{"compound": "Ti9O17", "space_group": "Cm", "method": "DFT (r2SCAN)", "highest magnetic moment on any atom [Bohr magnetons]": 0.45, "magnetization [T]": 0.06, "absolute spin polarisation at the Fermi level [%]": 61}
{"compound": "YBiO3", "space_group": "Pnma", "method": "DFT (r2SCAN)", "B_0 [GPa]": 123}
{"compound": "Dy3SbO6", "space_group": "I213", "method": "derived from HSE06, and from the study of self-trapping (r2SCAN, with the carrier's self-interaction removed), with any spin-orbit correction", "remark": "4f levels left out", "theoretical separation of the self-trapped hole level from the CBM (any SOC correction included in the gap) [eV]": 1.46}
{"compound": "YSr2S3", "space_group": "C2/m", "method": "r2SCAN+rVV10", "magnetization M [Bohr magnetons per atom]": 0.00}
{"compound": "K2S", "space_group": "Amm2", "method": "r2SCAN+rVV10", "volumetric mass density [g/cm^3]": 2.05, "energy relative to the most stable decomposition products [meV/atom]": 11, "crystal binding energy relative to isolated atoms [eV/atom]": 2.90, "experiment": "K2S (Fm-3m): density = 1805 kg/m³ (287 K), cohesive energy = 2.89 eV per atom (heats of formation)"}
{"compound": "CuO2", "space_group": "Pbca", "method": "r2SCAN+U", "magnetization M [Bohr magnetons per atom]": 0.00}
{"compound": "Y4N3F3", "space_group": "I213", "method": "DFT (r2SCAN)", "magnetization M [Bohr magnetons per atom]": 0.00}
{"compound": "KB2C4N2", "space_group": "P-6m2", "method": "DFT (r2SCAN)", "V/N [Å³ per atom]": 17.0}